Within DFT (LDA), tetragonal NTa2(110) surface in I41/amd (film 6.2 angstroms in thickness) is found to have an electronic density of states near the Fermi level (within about 0.2 eV) of 0.834 states/eV per atom. Within DFT-PBEsol, the (0001) surface of hcp Co in P63/mmc (17.8 Å film) is found to have an electronic density of states near the Fermi level (within about 0.2 eV) of 0.866 states/eV per atom, a spin polarization ratio near the Fermi energy of -64.13 % and a maximum atom-resolved spin moment of 1.682 μB. Within DFT-PBEsol, a (100) film of Ti2BC (about 9 Å thick (on the ordered crystal's own axes)) is found to have an electronic density of states near the Fermi level (within about 0.2 eV) of 0.353 states/eV per atom. A (0001) slab of NiRe3 (ca. 9 Å thick, outermost nickel exchanged for cobalt) was studied in DFT-PBE, where its electronic density of states near the Fermi level (within about 0.2 eV) equals 0.978 states/eV per atom, its spin polarization ratio near the Fermi energy equals -18.62 % and its maximum atom-resolved spin moment equals 0.407 μB. hexagonal AgCo in P-6m2 was studied in DFT-r2SCAN, where its electronic density of states near the Fermi level (within about 0.2 eV) equals 0.472 states/eV per atom, its average electron speed at the Fermi level equals 5.732 10⁵ m/s, its spin polarization ratio near the Fermi energy equals -47.29 % and its maximum atom-resolved spin moment equals 1.980 μB. Within PBE+D3(BJ), an isolated sheet of monoclinic S3SeTaW in C2/m (1 ML) is found to have an electronic density of states near the Fermi level (within about 0.2 eV) of 0.492 states/eV per atom. Within DFT (LDA), an isolated sheet of monoclinic PtS3SeTa in Pm (2L) is found to have an electronic density of states near the Fermi level (within about 0.2 eV) of 0.601 states/eV per atom. monoclinic AgAu2Pt3(100) surface in C2 (film 7.0 angstroms in thickness) was studied in DFT-r2SCAN, where its electronic density of states near the Fermi level (within about 0.2 eV) equals 0.663 states/eV per atom. Within AM05, the (111) surface of bcc Fe in Im-3m (4.0 Å film) is found to have an electronic density of states near the Fermi level (within about 0.2 eV) of 1.146 states/eV per atom, a spin polarization ratio near the Fermi energy of -17.12 % and a maximum atom-resolved spin moment of 2.998 μB. Within DFT-PBEsol, CrB-type YGe in Cmcm is found to have an electronic density of states near the Fermi level (within about 0.2 eV) of 0.513 states/eV per atom and an average electron speed at the Fermi level of 4.501 10⁵ m/s. η-AuSn4(001) surface in Ccce (film 13.3 angstroms in thickness) was studied in DFT-PBE, where its electronic density of states near the Fermi level (within about 0.2 eV) equals 0.569 states/eV per atom. Within DFT-PBEsol, orthorhombic CHfN2Zr2(010) surface in Imm2 (film 4.6 angstroms in thickness) is found to have an electronic density of states near the Fermi level (within about 0.2 eV) of 0.480 states/eV per atom. Within DFT-r2SCAN, a (11-20) film of Li3InGa (about 9 Å thick, with Hg for the outermost In) is found to have an electronic density of states near the Fermi level (within about 0.2 eV) of 0.343 states/eV per atom. Within DFT-PBE, the (111) surface of YB6 in Pm-3m (11.8 Å film) is found to have an electronic density of states near the Fermi level (within about 0.2 eV) of 0.104 states/eV per atom. orthorhombic O4PtRh(010) surface in Cmmm (film 12.8 angstroms in thickness) was studied in DFT-PBE, where its electronic density of states near the Fermi level (within about 0.2 eV) equals 0.606 states/eV per atom. Within DFT-PBE, the (110) surface of VNiSi in F-43m (5.8 Å film) (remark: doubtful) is found to have an electronic density of states near the Fermi level (within about 0.2 eV) of 0.579 states/eV per atom and a spin polarization ratio near the Fermi energy of -3.76 %. The (110) surface of NiO in Fm-3m (7.3 Å film) was studied in DFT-PBEsol (remark: doubtful: the cells may be in different spin or electronic states, so their differences needn't come from the stated change), where its electronic density of states near the Fermi level (within about 0.2 eV) equals 0.801 states/eV per atom, its spin polarization ratio near the Fermi energy equals -21.10 % and its maximum atom-resolved spin moment equals 1.048 μB. Within DFT-r2SCAN, PtAuSn8 in C222 is found to have an electronic density of states near the Fermi level (within about 0.2 eV) of 0.347 states/eV per atom. Within DFT (LDA), As in Cmce is found to have an electronic density of states near the Fermi level (within about 0.2 eV) of 0.040 states/eV per atom. Within rVV10, rhombohedral BiO6PbTi2 in R3 is found to have an electronic density of states near the Fermi level (within about 0.2 eV) of 0.329 states/eV per atom. rock-salt NZr(001) surface in Fm-3m (film 20.5 angstroms in thickness) was studied in DFT (LDA), where its electronic density of states near the Fermi level (within about 0.2 eV) equals 0.342 states/eV per atom. orthorhombic TaW in Cmmm was studied in DFT-PBE, where its electronic density of states near the Fermi level (within about 0.2 eV) equals 0.756 states/eV per atom and its average electron speed at the Fermi level equals 6.274 10⁵ m/s. Within DFT-PBE, hexagonal Sn(0001) surface in P63/mmc (hydrogen-terminated film, 15.3 Å thick) (remark: doubtful) is found to have an electronic density of states near the Fermi level (within about 0.2 eV) of 0.025 states/eV per atom. Within DFT-PBE, the (110) surface of Nb in Im-3m (7.0 Å film) is found to have an electronic density of states near the Fermi level (within about 0.2 eV) of 1.375 states/eV per atom. Within r2SCAN+rVV10, monoclinic NbS2Se2Sn in Pm is found to have an electronic density of states near the Fermi level (within about 0.2 eV) of 0.386 states/eV per atom. hcp Pb(0001) surface (film 17.9 angstroms in thickness) was studied in DFT-PBE, where its electronic density of states near the Fermi level (within about 0.2 eV) equals 0.533 states/eV per atom. Within DFT-r2SCAN, β-Si2Sr(110) surface (film 7.9 angstroms in thickness) is found to have an electronic density of states near the Fermi level (within about 0.2 eV) of 0.462 states/eV per atom. hexagonal IrMo(11-20) surface in P-6m2 (film 4.1 angstroms in thickness) was studied in DFT (LDA), where its electronic density of states near the Fermi level (within about 0.2 eV) equals 1.292 states/eV per atom. CoCu4 in C2/m was studied in DFT-PBE, where its electronic density of states near the Fermi level (within about 0.2 eV) equals 0.712 states/eV per atom, its spin polarization ratio near the Fermi energy equals -52.50 % and its maximum atom-resolved spin moment equals 1.371 μB. Within DFT-PBE, monoclinic Al2Ga(100) surface in C2/m (film 14.1 angstroms in thickness) (remark: doubtful) is found to have an electronic density of states near the Fermi level (within about 0.2 eV) of 0.365 states/eV per atom. monoclinic In2MgSb in Cm was studied in DFT-PBEsol, where its electronic density of states near the Fermi level (within about 0.2 eV) equals 0.322 states/eV per atom and its average electron speed at the Fermi level equals 8.110 10⁵ m/s. Within vdW-DF-cx, B2 MnNi(110) surface (film 8.3 angstroms in thickness) is found to have an electronic density of states near the Fermi level (within about 0.2 eV) of 0.620 states/eV per atom, a spin polarization ratio near the Fermi energy of -20.86 % and a maximum atom-resolved spin moment of 3.736 μB.